DFT results

wurtzite AlN with Hf on 6.25% of the cation sites and compensating vacancies on 2.08% of the cation sites, (0001) film at -3% biaxial strain, one quasi-random Al44Hf3N48 cell, lowest unconstrained path found for polarization reversal in 48 formula units
functional: r²SCAN+rVV10
remark: not checked against measurements
switching barrier Eb: 83.8 meV per formula unit

polar o-ZrO2 co-doped on the cation sublattice with Sr (3.12%) and Nb (6.25%), fully relaxed at zero stress, one Zr29Nb2SrO64 special quasirandom structure, uniform switching path that exchanges the polar and spacer layers
functional: r2SCAN meta-GGA
remark: not checked against measurements
switching barrier Eb: 31.4 meV per formula unit
E_reversed − E_initial (dopants fixed in place): -1.0 meV per formula unit
Ps along c (ΔP/2): 51.2 μC/cm2

Sc,H-codoped polar orthorhombic ZrO2 (Pca2₁) with Sc on 6.25% of cation sites and H on 3.12% of anion sites, zero stress, single Zr30Sc2O62H2 SQS, homogeneous polarization switching via Pbcm, O ions crossing the cation planes
functional: r²SCAN+rVV10
remark: not checked against measurements
switching barrier Eb: 123.2 meV per formula unit
E_reversed − E_initial (dopants fixed in place): -0.1 meV per formula unit
Ps along c (ΔP/2): 65.4 μC/cm2

HfO2:Mg (Pca2₁, 6.25% cation-site substitution, 3.12% of O sites vacant for charge balance), (111)-oriented film at -2% epitaxial strain, biaxial, one Hf30Mg2O62 special quasirandom structure, uniform switching in which polar layers become spacers and vice versa
functional: DFT (PBEsol)
remark: not checked against measurements
switching barrier Eb: 55.3 meV per formula unit
E_reversed − E_initial (dopants fixed in place): 48.7 meV per formula unit
Ps along c (ΔP/2): 47.8 μC/cm2

Hf0.5Zr0.5O2:Sn (Pca2₁, Sn on 6.25% of cation sites), (001) film, 0% biaxial strain, one Hf15Zr15Sn2O64 SQS, lowest-barrier unconstrained switching path found, 32 f.u.
functional: r2SCAN meta-GGA
remark: not checked against measurements
switching barrier Eb: 38.1 meV per formula unit

polar orthorhombic Hf0.5Zr0.5O2 (Pca2₁) with N on 3.12% of anion sites, charge-compensated by vacancies on 1.56% of O sites, (111) film, 0% biaxial strain, one Hf16Zr16O61N2 SQS, lowest-barrier unconstrained switching path found, 32 f.u.
functional: r²SCAN+rVV10
remark: not checked against measurements
switching barrier Eb: 45.2 meV per formula unit

polar orthorhombic (Pca21) ZrO2 with S on 6.25% of the anion sites, homogeneous switching via polar/spacer layer exchange, stress-free Zr32O60S4 cell
functional: r²SCAN+rVV10
remark: not checked against measurements
switching barrier Eb: 102.0 meV per formula unit
E_reversed − E_initial (dopants fixed in place): 79.9 meV per formula unit
Ps along c (ΔP/2): 53.9 μC/cm2

Pca21 HfO2 with N replacing 1.56% of the anions and H replacing 1.56% of the anions, stress-free Hf32O62NH supercell, uniform ferroelectric switching through the tetragonal phase
functional: r²SCAN+rVV10
remark: not checked against measurements
switching barrier Eb: 81.3 meV per formula unit
E_reversed − E_initial (dopants fixed in place): 3.4 meV per formula unit
Ps along c (ΔP/2): 52.8 μC/cm2